crystal  symmetry  case  lab value  method  remark  result
TaWN2  Pmm2  neutral N vacancy (V(N)) (next to 4 Ta and 2 W), supercell of 32 atoms  -  r2SCAN  -  mean outward relaxation of the nearest neighbours around the defect -0.018 Å; maximum atomic displacement in the host lattice 0.023 Å
MnS (manganese sulfide)  I-4m2  -  MnS (α, Fm-3m): ordered moment 5 μB (for Mn, 4.2 K)  r²SCAN+rVV10  -  highest spin magnetic moment among all atomic sites 4.124 Bohr magnetons
β-NaFeO2-type lithium indium diselenide (010) surface  -  17.1 Å thick layer  -  PBEsol+D3(BJ)  doubtful: it includes the strain energy of another functional's geometry  surface energy γ 0.58 J m-2
SnO2 (tin dioxide)  I4/m  (100) surface, 10.8 Å thick layer  -  PBE+D3  doubtful: it includes the strain energy of another functional's geometry  surface energy γ 0.87 J m-2